DFT results

Crystal & Symmetry & Case & Theory & DOS near EF (about ±0.4 eV) [states/eV per atom] \\
\hline
Pd₃Ti & #139 & - & HSEsol & 0.353 \\
Al₄CuNi & #164 & neutral copper vacancy, supercell of 24 atoms & rVV10 & 0.405 \\